First-principles data

Mn2O3 in Ia-3, u: 8.7, double counting: following, kelvin: 600
functional: PBEsol+DMFT at 600 K with U = 8.7 eV
proportion of states on the magnetic ions at the poorer edge of the DMFT band gap, defined as 0 if the gap is absent or set by a broad band: 64 %

K2Na2TiS4 in No. 81
functional: DFT (r2SCAN)
calculated direct band gap: 2.73 eV

Bi(OH)2F in No. 11
functional: hybrid DFT (HSE06)
mean atomic volume: 10.8 A^3/atom

calcium-ferrite-type NaCr2O4
functional: r2SCAN+U
largest atomic magnetic moment: 2.19 μ_B
net magnetization: 0.85 T
magnitude of the spin polarisation of the Fermi-level density of states: 100 %
energy by which FM order is favored over the best competing order: 22 meV per magnetic atom